compound	space group	system	theory	remark	conduction band minimum below the vacuum level [eV]	measured
GaS	R-3m	2D form, 3L	DFT (LDA)	-	4.19	-
ordered In₀.₅Ga₀.₅Se	R3m	2D form, 4L	r2SCAN+D4	doubtful	5.01	-
BaThTe₄	C2/m	(110) surface, 5.7 Å thin film	DFT-PBEsol	-	4.10	-
Ga4TeSe2S	P2/m	sheet, 2 layers	HSE06@PBE	-	3.58	-
BaGa₂As₂	P2₁/c	(010) surface, 19.7 Å thin film	DFT-PBEsol	-	2.69	-
GaBAsSb	R3m	(11-20) surface, 7.7 Å film	HSE06@PBE	-	3.97	-
NiBr₂	R-3m	2D form, 1L	r2SCAN+rVV10	-	4.79	-
AlIn₄GaSe₆	-	2D form	DFT-PBE	doubtful	4.34	-
tetragonal zircon BiVO₄	-	(110) surface, 10.5 Å thin film	PBE+U	-	4.86	-
MoSeTe	R3m	2D form, 1L	PBE+D3(BJ)	doubtful	3.39	-
ordered HfSe₁.₅S₀.₅	-	2D form	HSEsol	-	4.98	-
SnGe₂SeTe₂	P3m1	(11-20) surface, 4.2 Å thin film	HSE06@PBE	-	3.77	-
monoclinic KO₃Cl	P2₁/m	(010) surface, 11.2 Å thin film	optB86b-vdW	-	1.75	-
ordered In₀.₂Ga₀.₈Sb	R3m	(11-20) surface, 6.6 Å thin film	RPBE	-	4.28	-
Al2PAs	R3m	(11-20) surface, 11.8 Å film	DFT (LDA)	-	4.49	-
half-Heusler ScPdSb	F-43m	(110) surface, 8.9 Å thin film	BLYP	-	3.47	-
ordered Mo₀.₅W₀.₅S₂	-	neutral S on the W site in a sheet, 36 atoms/cell	DFT-PBE	-	4.97	-
CuAlTe2	I-42d	(110) surface, 6.4 Å film	DFT-PBEsol	-	4.99	-
ordered Mg₀.₅Zn₀.₅O	Pmc2₁	(010) surface, 11.2 Å thin film	DFT-PBEsol	-	3.49	-
Bi₃SbTe₆	Cm	2D form, 1L	PBE+D3(BJ)	-	4.24	-
rock-salt ZnO	Fm-3m	(001) surface, 10.7 Å film	PBE+D3(BJ)	-	4.25	ZnO (wurtzite, P63mc): electron affinity = 4.35 eV
GaAlAs2	Cm	(010) surface, 8.0 Å film	HSE06@PBE	-	3.47	-
InGaSbAs	P3m1	(11-20) surface, 6.6 Å thin film	DFT-PBEsol	-	4.36	-
Cd₂HgSSe₂	Imm2	(100) surface, 8.5 Å thin film	HSE06@PBE	-	4.32	-
C	Fd-3m	(111) surface, slab thickness 10.3 Å, H-passivated	DFT-PBEsol	-	0.79	-
InBP₂	R3m	(11-20) surface, 3.6 Å thin film	PBEsol+D3(BJ)	-	4.06	-
4H-Ge	-	(0001) surface, slab thickness 20.0 Å, H-passivated	HSEsol	-	4.08	-
Bi₂Sb₂SeTe₂S₃	-	2D form	DFT-PBE	-	4.94	-
Bi₂Sb₂Se₃Te₃	Cm	2D form, 2L	r2SCAN+D3(BJ)-ATM	doubtful	4.93	-
AgTlTe	Pnma	(010) surface, 9.9 Å thin film	DFT-PBE	doubtful: the cells may differ in a second way, such as a distortion that only some of them made, so their differences needn't come from the stated change	3.49	-
CaTi2O5	Pmmn	(010) surface, 17.6 Å film	DFT-PBE	-	3.87	-
SnGeS2	Cm	(010) surface, 7.8 Å film	DFT-PBEsol	-	3.85	-